According to r2SCAN, AgI [F-43m] has a computed least direct gap of 1.82 eV. In the lab, it shows a band gap of 2.8 eV (zincblende).